ordered Si0.5Ge2.5N4 (Pm) | PET-OMAD-S (machine-learned potential) | V/N 12 A^3/atom
Sb3Ga3N4As2 (P3m1) | PET-MAD-S 1.6 (machine-learned potential) | V/N 19 A^3/atom
Ca3AsSb (Pm-3m), +2.4% uniaxial strain along [110] | PET-OMat-S (machine-learned potential) | V/N 34 A^3/atom
HfTaC2 (R-3m) | PET-MAD-S 1.6 (machine-learned potential) | V/N 12 A^3/atom